Computed values

a vacancy of O at the head-to-tail 90° domain wall on (011) in polar orthorhombic (Pca21) HfO2, a twin that exchanges b and c, by the operation (a,c,b), charge 0, defect at (0.25, 0.75, 0.75) of the non-polar parent's cell, 3-fold O site, one defect per 74 Å² of wall, wall moving with oxygen staying in its cation tetrahedron
functional: LDA on r2SCAN+rVV10 geometries
remark: not checked against measurements; the wall slides freely from some places
highest overall climb for the wall to pass the defect (easier direction): 0.350 eV
highest overall climb for the wall to pass the defect (harder direction): 0.352 eV

paired Y_Hf and V_O at the 180° DW on (100) in o-HfO$_{2}$ (Pca2_1), with the tetragonal pattern kept and the polar layers in register, charge +1, defect at (0.5, 0, 0.5) and (0.25, -0.25, 0.25) of the non-polar parent's cell, 3-fold O site, one defect per 51 Å² of wall, wall moving with oxygen staying in its cation tetrahedron
functional: HSE06 on r2SCAN+rVV10 geometries
remark: not checked against measurements; the wall slides freely from some places; the fixed cell favours places midway through a step; depends on the cell's width; uncorrected for its images' field, which can attract the wall
highest overall climb for the wall to pass the defect (easier direction): 0.780 eV
highest overall climb for the wall to pass the defect (harder direction): 0.988 eV

substitutional aluminum at the Hf site in the 180° polarization domain wall lying on (010) in Pca2_1 Hf$_{0.5}$Zr$_{0.5}$O$_{2}$, with the tetragonal pattern kept and the polar layers in register, cations ordered in planes that alternate along c, at +1% biaxial strain across the polar axis, charge -1, defect at (0, 0, 0) of the non-polar parent's cell, one defect per 53 Å² of wall, wall moving with oxygen staying in its cation tetrahedron
functional: HSE06 on r2SCAN+rVV10 geometries
remark: not checked against measurements; the wall slides freely from some places; uncorrected for its images' field, which can attract the wall
highest overall climb for the wall to pass the defect (easier direction): 0.608 eV
highest overall climb for the wall to pass the defect (harder direction): 0.610 eV

paired Y_Zr and V_O at the 180° DW on (010) in o-ZrO$_{2}$ (Pca2_1), with the tetragonal pattern reversed and the polar layers in register, which is locally Pbca, charge +1, defect at (0, 0, 0) and (-0.25, -0.25, -0.25) of the non-polar parent's cell, 3-fold O site, one defect per 54 Å² of wall, wall moving with oxygen crossing the cation plane
functional: r2SCAN+rVV10
remark: not checked against measurements; a lower path may be missing; a well on the path isn't counted; uncorrected for its images' field, which can attract the wall
highest overall climb for the wall to pass the defect (easier direction): 0.765 eV
highest overall climb for the wall to pass the defect (harder direction): 1.479 eV

vacancy of Pb paired with a vacancy of O at the head-to-tail 90° domain wall on (101) in tetragonal PbTiO3, charge 0, defect at (0, 0, 0) and (-0.5, -0.5, 0) of the non-polar parent's cell, one defect per 89 Å² of wall
functional: r2SCAN+rVV10
remark: not checked against measurements; a lower bound
highest overall climb for the wall to pass the defect (easier direction): 0.328 eV
highest overall climb for the wall to pass the defect (harder direction): 0.712 eV
barrier for the same area of wall without the defect: 0.043 eV

paired Al_Hf and V_O at the 180° DW on (100) in o-HfO$_{2}$ (Pca2_1), with the tetragonal pattern reversed and the polar layers in register, charge +1, defect at (0, 0, 0) and (0.25, -0.25, 0.25) of the non-polar parent's cell, 3-fold O site, one defect per 51 Å² of wall, wall moving with oxygen crossing the cation plane
functional: r2SCAN on r2SCAN+rVV10 geometries
remark: not checked against measurements; the defect changes its form as the wall passes; a layer can be half reversed, so the wall's places are only nominal; the wall slides freely from some places; uncorrected for its images' field, which can attract the wall
highest overall climb for the wall to pass the defect (easier direction): 1.197 eV
highest overall climb for the wall to pass the defect (harder direction): 1.405 eV

Sr in place of Hf paired with a vacancy of O at the 180° domain wall on (010) in polar orthorhombic (Pca21) Hf0.5Zr0.5O2, with the tetragonal pattern kept and the polar layers in register, cations ordered in planes that alternate along c, charge 0, defect at (0, 0, 0) and (0.25, -0.25, 0.25) of the non-polar parent's cell, 3-fold O site, one defect per 53 Å² of wall, wall moving with oxygen staying in its cation tetrahedron
functional: PBEsol on r2SCAN+rVV10 geometries
remark: not checked against measurements; the defect partly reverses its neighbours; the defect changes its form as the wall passes; a layer can be half reversed, so the wall's places are only nominal; the wall slides freely from some places; a lower form on the path isn't counted; a well on the path isn't counted; an upper bound
highest overall climb for the wall to pass the defect (easier direction): 0.602 eV
highest overall climb for the wall to pass the defect (harder direction): 1.583 eV

ferroelectric Pca21 Hf$_{0.5}$Zr$_{0.5}$O$_{2}$ with the Y_Hf–V_O pair at a head-to-tail 90° (011) domain wall, a twin that exchanges b and c, by the operation (a,c,b), cations ordered in planes that alternate along a, charge +1, defect at (0, 0, 0) and (0.25, -0.25, -0.25) of the non-polar parent's cell, 3-fold O site, one defect per 75 Å² of wall, wall moving with oxygen staying in its cation tetrahedron
functional: r2SCAN on r2SCAN+rVV10 geometries
remark: not checked against measurements; the periodic cell distorts the wall's potential step; the wall slides freely from some places; only estimated from the clean wall's barrier; uncorrected for its images' field, which can attract the wall
highest overall climb for the wall to pass the defect (easier direction): 0.640 eV
highest overall climb for the wall to pass the defect (harder direction): 0.640 eV

two paired substitutional Sc on Al sites at the 180° domain boundary on the (21$\bar{3}$0) plane in wurtzite AlN, an IDB* with a kink every 2½ cells, whose step moves those kinks, charge 0, defect at (0.333, 0.667, 0) and (-0.667, -0.333, 0) of the non-polar parent's cell, one defect per 82 Å² of wall
functional: r2SCAN on r2SCAN+rVV10 geometries
remark: not checked against measurements
highest overall climb for the wall to pass the defect (easier direction): 1.128 eV
highest overall climb for the wall to pass the defect (harder direction): 1.143 eV
barrier for the same area of wall without the defect: 1.027 eV

La in place of Hf at the 180° domain wall on (100) in polar orthorhombic (Pca21) HfO2, with the tetragonal pattern kept and the polar layers in register, charge -1, defect at (0, 0, 0) of the non-polar parent's cell, one defect per 51 Å² of wall, wall moving with oxygen staying in its cation tetrahedron
functional: HSE06 on r2SCAN+rVV10 geometries
remark: not checked against measurements; the wall slides freely from some places; the fixed cell favours places midway through a step; depends on the cell's width; uncorrected for its images' field, which can attract the wall
highest overall climb for the wall to pass the defect (easier direction): 0.506 eV
highest overall climb for the wall to pass the defect (harder direction): 0.512 eV

Mg in place of Al paired with Hf in place of Al at the 180° domain wall on (10-10) in wurtzite AlN, the zigzag inversion boundary IDB*, charge 0, defect at (0.333, 0.667, 0) and (-0.333, 0.333, -0.5) of the non-polar parent's cell, one defect per 93 Å² of wall, wall moving held flat
functional: r2SCAN+rVV10
remark: not checked against measurements
highest overall climb for the wall to pass the defect (easier direction): 3.156 eV
highest overall climb for the wall to pass the defect (harder direction): 3.246 eV
barrier for the same area of wall without the defect: 3.109 eV

paired La_Hf and V_O at the 180° DW on (100) in o-Hf$_{0.5}$Zr$_{0.5}$O$_{2}$ (Pca2_1), with the tetragonal pattern reversed and the polar layers in register, cations ordered in planes that alternate along c, charge +1, defect at (0, 0, 0) and (0.25, -0.25, 0.25) of the non-polar parent's cell, 3-fold O site, one defect per 51 Å² of wall, wall moving with oxygen crossing the cation plane
functional: r2SCAN on r2SCAN+rVV10 geometries
remark: not checked against measurements; the defect changes its form as the wall passes; a layer can be half reversed, so the wall's places are only nominal; the defect's form is only metastable; the wall slides freely from some places; a well on the path isn't counted; uncorrected for its images' field, which can attract the wall
highest overall climb for the wall to pass the defect (easier direction): 1.644 eV
highest overall climb for the wall to pass the defect (harder direction): 1.671 eV